van der Waals stack of 3 MoSe2 monolayers in AbA/BcB/AbA registry, stacking sequence read from the bottom up, capital letters denote anions / LDA (remark: not checked against measurements) / average electrostatic potential at the atoms of layer 2 relative to those of layer 1 (layers numbered from the bottom) -49.5 mV / average electrostatic potential at the atoms of layer 3 relative to those of layer 2 (layers numbered from the bottom) 49.5 mV
a 5-layer stack of BN in Ab Ca Bc Ca Ac stacking, sites lettered from the bottom, anions in capitals / optB86b-vdW (remark: not checked against measurements) / average electrostatic potential at the atoms of layer 2 relative to those of layer 1 (layers numbered from the bottom) -118.0 mV / average electrostatic potential at the atoms of layer 3 relative to those of layer 2 (layers numbered from the bottom) -139.5 mV / average electrostatic potential at the atoms of layer 4 relative to those of layer 3 (layers numbered from the bottom) 137.4 mV / average electrostatic potential at the atoms of layer 5 relative to those of layer 4 (layers numbered from the bottom) -19.1 mV
a 4-layer stack of MoSi2N4 in AbBcBbA BcCaCcB CaAbAaC AbBcBbA stacking, sites lettered from the bottom, anions in capitals / rev-vdW-DF2 with spin-orbit coupling (remark: not checked against measurements) / average electrostatic potential at the atoms of layer 2 relative to those of layer 1 (layers numbered from the bottom) 137.2 mV / average electrostatic potential at the atoms of layer 3 relative to those of layer 2 (layers numbered from the bottom) 137.4 mV / average electrostatic potential at the atoms of layer 4 relative to those of layer 3 (layers numbered from the bottom) 132.9 mV
a 5-layer stack of MoS2 in AbA CaC AcA CaC AcA stacking, sites lettered from the bottom, anions in capitals / LDA (remark: not checked against measurements) / average electrostatic potential at the atoms of layer 2 relative to those of layer 1 (layers numbered from the bottom) 93.6 mV / average electrostatic potential at the atoms of layer 3 relative to those of layer 2 (layers numbered from the bottom) -0.7 mV / average electrostatic potential at the atoms of layer 4 relative to those of layer 3 (layers numbered from the bottom) 0.1 mV / average electrostatic potential at the atoms of layer 5 relative to those of layer 4 (layers numbered from the bottom) -12.9 mV
4-layer stack of H-MoTe2 in AbA BcB CaC BcB stacking, stacking sequence read from the bottom up, capital letters denote anions / rev-vdW-DF2 (remark: not checked against measurements) / average electrostatic potential at the atoms of layer 2 relative to those of layer 1 (layers numbered from the bottom) -47.6 mV / average electrostatic potential at the atoms of layer 3 relative to those of layer 2 (layers numbered from the bottom) -54.3 mV / average electrostatic potential at the atoms of layer 4 relative to those of layer 3 (layers numbered from the bottom) 43.2 mV
a 4-layer stack of InSe in AbbA BccB CaaC AccA stacking, sites lettered from the bottom, anions in capitals / r²SCAN+rVV10 (remark: not checked against measurements) / average electrostatic potential at the atoms of layer 2 relative to those of layer 1 (layers numbered from the bottom) 12.7 mV / Δn_e transferred upwards from layer 1 to layer 2 0.19 ×10¹² cm⁻² / average electrostatic potential at the atoms of layer 3 relative to those of layer 2 (layers numbered from the bottom) -1.6 mV / Δn_e transferred upwards from layer 2 to layer 3 0.32 ×10¹² cm⁻² / average electrostatic potential at the atoms of layer 4 relative to those of layer 3 (layers numbered from the bottom) -13.5 mV / Δn_e transferred upwards from layer 3 to layer 4 0.10 ×10¹² cm⁻²
5-layer stack of WS2 in AbA BcB CbC AcA CbC stacking, stacking sequence read from the bottom up, capital letters denote anions / r²SCAN+rVV10 (remark: not checked against measurements) / average electrostatic potential at the atoms of layer 2 relative to those of layer 1 (layers numbered from the bottom) -46.8 mV / Δn_e transferred upwards from layer 1 to layer 2 1.65 ×10¹² cm⁻² / average electrostatic potential at the atoms of layer 3 relative to those of layer 2 (layers numbered from the bottom) 0.3 mV / Δn_e transferred upwards from layer 2 to layer 3 0.00 ×10¹² cm⁻² / average electrostatic potential at the atoms of layer 4 relative to those of layer 3 (layers numbered from the bottom) 54.8 mV / Δn_e transferred upwards from layer 3 to layer 4 -1.72 ×10¹² cm⁻²
AbA BaB AbA BaB AbA stacking polytype of 5-layer WSe2, stacking sequence read from the bottom up, capital letters denote anions / r²SCAN+rVV10 (remark: not checked against measurements) / average electrostatic potential at the atoms of layer 2 relative to those of layer 1 (layers numbered from the bottom) 7.1 mV / Δn_e transferred upwards from layer 1 to layer 2 -0.10 ×10¹² cm⁻² / average electrostatic potential at the atoms of layer 3 relative to those of layer 2 (layers numbered from the bottom) 0.2 mV / Δn_e transferred upwards from layer 2 to layer 3 0.00 ×10¹² cm⁻² / average electrostatic potential at the atoms of layer 4 relative to those of layer 3 (layers numbered from the bottom) -0.2 mV / Δn_e transferred upwards from layer 3 to layer 4 0.00 ×10¹² cm⁻²
a 5-layer stack of GaS in AbbA BccB AbbA BccB AbbA stacking, sites lettered from the bottom, anions in capitals / LDA (remark: not checked against measurements) / average electrostatic potential at the atoms of layer 2 relative to those of layer 1 (layers numbered from the bottom) -18.2 mV / average electrostatic potential at the atoms of layer 3 relative to those of layer 2 (layers numbered from the bottom) 24.6 mV / average electrostatic potential at the atoms of layer 4 relative to those of layer 3 (layers numbered from the bottom) -24.6 mV / average electrostatic potential at the atoms of layer 5 relative to those of layer 4 (layers numbered from the bottom) 18.2 mV
stack of α-In2Se3-type Ga2Se3 (fourfold side down), α-In2Se3-type Ga2Se3 (fourfold side up) and α-In2Se3-type Ga2Se3 (fourfold side up) (bottom to top) in AbBcA BaCcB CbAaC stacking, stacking sequence read from the bottom up, capital letters denote anions / LDA (remark: not checked against measurements; rough, as the gap is nearly or fully closed) / average electrostatic potential at the atoms of layer 2 relative to those of layer 1 (layers numbered from the bottom) -13.2 mV / average electrostatic potential at the atoms of layer 3 relative to those of layer 2 (layers numbered from the bottom) 909.5 mV
3-layer stack of WSi2N4 in AbBcBbA BaAcAaB AbBcBbA stacking, stacking sequence read from the bottom up, capital letters denote anions / rev-vdW-DF2 (remark: not checked against measurements) / average electrostatic potential at the atoms of layer 2 relative to those of layer 1 (layers numbered from the bottom) 5.4 mV / average electrostatic potential at the atoms of layer 3 relative to those of layer 2 (layers numbered from the bottom) -5.4 mV